First-principles data

adsorbate-free Ni(100), etch step HBr(g) → Br (on 4 Ni) + H (on 4 Ni) (HBr breaking its H-Br bond), 0.96 nm² supercell
functional: rev-vdW-DF2//r2SCAN+rVV10
remark: not checked against measurements
product energy with respect to the separated reactants: -2.48 eV

SiO2(101) (α-cristobalite, 4.9 single silanols/nm²), gain peak (mostly the Si-H stretch of SiH3 bonded to O; the lower in wavenumber of 2 such) in the infrared difference spectrum (after less before, reacting groups only, field normal to the surface, 20 cm-1 line width) of the step O-H* + SiH3(NiPr2) → O-SiH3* + HNiPr2, 1.6 nm² surface cell
functional: r2SCAN+rVV10
remark: not checked against measurements; the product may have lower forms
IR intensity increase ΔI per cell, as one line of the same peak height: 13 km/mol

the first transition state in the aqueous cleavage of the Zr-O bond of ZrF3-OZr(OH)3 (a cluster model of ZrO2) by HF with H3O⁺, 3 further explicit waters, etchant at 1 mol/L, its parts already together, a path on which the metal first binds the new group; at this point: Zr-F forms
functional: ωB97M-V/SMD//B3LYP-D4
Wiberg bond order (WBO) of the zirconium–oxygen bond to the leaving group: 0.47
IAO partial charge of the central Zr: 1.92 e
IAO charge on the leaving O: -0.78 e
Wiberg bond order (WBO) of the forming zirconium–fluorine bond: 0.08

a-InGaZnO4 at a low density of 5.24 g/cm³, H on metal at interstitial H (charge -1)
functional: LAK on r2SCAN geometries
remark: such values missed their lab check, which had only other elements; a learned potential made the glass; some sites aren't minima in HSE06; some sites include a lasting rearrangement of the glass; most sites probably have a lower form
size of the quadrupole coupling C_Q of ²H (mean over the 4 sites where it's bonded to 2 In): 0.053 MHz
size of the quadrupole coupling C_Q of ²H (mean over the 4 sites where it's bonded to 1 In and 1 Zn): 0.047 MHz
size of the quadrupole coupling C_Q of ²H (mean over the 8 sites where it's bonded to 2 Zn): 0.066 MHz